{"formula": "clean Si(001)-2×1", "case": "reaction InCl3(g) → InCl2* + Cl* (dissociative adsorption; the two halves go to neighbouring atoms of two dimers in one row) at whichever two nearby dimer atoms give the lowest path (bare Si and bare Si), 2.36 nm² cell", "xc": "RPBE//r2SCAN+rVV10", "remark": "r2SCAN+rVV10 missed its lab check on barriers; a barrierless path may exist; a higher saddle may lie on the way; a lower path may exist; a state with two lone dangling bonds may have a lower, spin-polarized form; other bonds change too; the saddle covers only a later part of the step; the saddle may be that of another motion", "transition-state energy (relative to the separated reactants) [eV]": -2.36, "overall barrier (largest rise from any state to a later one) [eV]": 0.00}
{"formula": "HCOOH adsorbed on bare Si0.5Ge0.5(100), with buckled dimers (p(2×2))", "case": "coverage 0.82 per nm², intact", "xc": "r2SCAN+rVV10", "remark": "one random arrangement of the alloy", "deformation energy of the surface [eV]": 0.25, "deformation energy of the adsorbate [eV]": 0.37, "interaction energy of the deformed adsorbate and surface [eV]": -1.87, "nonlocal dispersion term of the adsorption energy [eV]": -0.16, "zero-point energy change on adsorption [eV]": 0.00, "highest harmonic wavenumber of the adsorbate [cm-1]": 3123}
{"formula": "HfZrO₄", "sg": "#7", "case": "Al_Zr–Ti_Hf center, polar orthorhombic phase, Hf and Zr in alternate (001) planes, charge -2, spin 1/2, about C1 symmetry, nucleus: Zr with 7 O at 2.05 to 2.23 Å, 3.4 Å from the atom with the most spin", "xc": "DD-PBE0 on HSE06 geometries", "remark": "hardly checked against measurements for such a metal; the isotropic part lacks core polarization", "axial ⁹¹Zr hyperfine coupling b (A∥ = a + 2b) [MHz]": 0.28}
{"formula": "baddeleyite-type HfO₂", "case": "Ca_Hf–Fᵢ center, net spin 0 μB at charge -1 and 1 μB at charge -2", "xc": "DD-r2SCAN", "remark": "the same atoms are lower as another defect; it has rearranged away from the named sites; one charge is never the lowest (negative U)", "transition level above valence band (-1/-2) [eV]": 2.96, "transition level below conduction band (-1/-2) [eV]": 3.62}